Simulation summary

At the TASK level, orthorhombic CClN in Imm2 shows a calculated minimum direct band gap of 6.981 eV.